## Mg2CaP2O8 [R-3]
r2SCAN meta-GGA results
electron effective mass m*: 0.44 mₑ